Computed values

Task: estimate the r²SCAN result for an O atom (bonded to 1 In, 1 Ga and 1 Zn; 2.56 Å from the defect) at an O vacancy holding one H (charge +1; as H on metal; the missing O was bonded to 1 Ga and 2 Zn; nearest metals Ga at 1.5 Å, Zn at 2.0 Å, Zn at 2.6 Å, Ga at 2.9 Å and Ga at 2.9 Å) in a-InGaZnO4 (cooling rate 3 K/ps) (remark: not checked against measurements; a learned potential made the glass; includes a lasting rearrangement of the glass; without the cell's charged background, about 0.2 eV higher per unit of positive charge; with the core hole its sign may differ).
Answer: O 1s binding energy shift without final-state effects, relative to the O average in the defect-free film -0.20 eV and initial-state ΔBE(O 1s) vs. the same atom without the defect 0.02 eV